DFT results

Calculations on Ga at the Ge position (GaGe) in orthorhombic GeO4Ti [P21212] (1 in 8) with WC yield a computed width of the largest electronic gap close to EF of 2.112 eV and a computed energy gap between occupied and unoccupied states of 0.000 eV.
Calculations on tetragonal AgMgY2(110) surface [P4/mmm] (13.0 Å film) with HISS (remark: doubtful: it includes the strain energy of another functional's geometry) yield an E_surf of 1.1 J/m².
With LDA, we obtain for Cd at the Al position (CdAl) in monoclinic AlAs3In3P [Pm] (1 in 4) (remark: doubtful: it includes the strain energy of another functional's geometry) a substitution energy E_sub of 1.3 eV.
With r²SCAN, we obtain for orthorhombic Co2CuF8Sr(010) surface [Cmmm] (3.6 Å film) a largest single-site spin moment (m_max) of 2.809 Bohr magnetons.